DFT results

When the gas-phase dissociation GeH3I⁺ → GeH3 + I⁺ is calculated with ωB97M-V//ωB97X-D3(BJ) (remark: not checked against measurements), the dissociation energy at 0 K is 3.84 eV.
We ran r²SCAN on a ruthenium dopant on a hafnium site (Ru_Hf) in monoclinic HfO₂ [P2₁/c] (in its lowest form at each charge) (remark: not checked against measurements) and found that its Ω_rel for q = -1 with E_F at the valence-band maximum is 1.0 Å^3 and its V_rel (q = -1, E_F = CBM) is 0.2 Å^3.
When an O vacancy near the interface of SiO₂ on the polar faces of 4H-SiC (0.9 Å into the amorphous SiO2 from interface 1, the Si face, (0001), of 4H-SiC against SiO2, total charge +1, reaction: Si-H-Si → Si-Si + H on a nearby anion) is calculated with HISS + transition-state theory with a kT/h prefactor (remark: one path at one site in one model; not checked against measurements), the decadic logarithm of the forward rate constant in 1/s, corrected for zero-point energy, at 125 °C is -19.4 and the decadic logarithm of the forward rate constant in 1/s, corrected for zero-point energy, at 400 °C is -6.0.
When gaseous Ir(SiH3) (name: (silyl)iridium) is calculated with B2GP-PLYP-D3(BJ)//ωB97X-D3(BJ) (remark: not checked against measurements), the vertical ionization energy is 8.69 eV, the adiabatic ionisation potential (AIP) for forming the rearranged cation is 7.02 eV, the AEA is 1.94 eV and the vertical electron detachment energy of the anion is 2.04 eV.
When a germanium dopant on a zirconium site (Ge_Zr) in HfZrO₄ [P-1] (an ordered alloy, in the growth that favours it most, with chemical potentials relative to the elements of -3.38 eV for Ge and -9.04 eV for Zr) is calculated with r2SCAN with HSE06 band edges (remark: not checked against measurements), the E_form at the VBM (q = +2) is -0.07 eV, the E_form at the VBM (q = 0) is 1.45 eV, the E_form at the VBM (q = -1) is 5.32 eV, the E_form at the VBM (q = -2) is 8.84 eV and the formation energy for E_F in the middle of the band gap is 1.45 eV.
When gaseous GeOI (name: iodooxogermanium) is calculated with ωB97M-V//ωB97X-D3(BJ), the I-centred 5p character of the orbital holding the additional electron in the structurally relaxed anion is 46 %, the O-centred 2p character of the orbital holding the additional electron in the structurally relaxed anion is 30 %, the Ge-centred 4s character of the orbital holding the additional electron in the structurally relaxed anion is 13 %, the Ge-centred 4p character of the orbital holding the additional electron in the structurally relaxed anion is 8 % and the excess-electron orbital RMS radius (optimised anion) is 2.3 Å.
When the gas-phase protolysis Si(CH3)3(N(CH3)2) + HCOOH → Si(CH3)3(OCHO) + HN(CH3)2 is calculated with r2SCAN-D4//ωB97X-D3(BJ) (remark: the same calculation in ωB97M-V missed its lab check on activation energies), the singlet TS enthalpy relative to isolated reactants (T = 298 K) is 2.3 kJ mol⁻¹.
When a Zn atom (neighbours O at 2.02, 2.04, 2.06, 2.18 and 2.19 Å; nearest metal In at 3.01 Å; 2.25 Å from the defect) at interstitial H (charge +1; as a hydroxyl; nearest metals Zn at 2.2 Å, In at 2.6 Å, Ga at 2.7 Å, In at 2.8 Å and Ga at 2.9 Å) in a-InGaZnO₄ is calculated with HSE06 on r2SCAN geometries (remark: such values missed their lab check; a learned potential made the glass), the ⁶⁷Zn C_Q is -14.9 MHz and the EFG asymmetry parameter η is 0.67.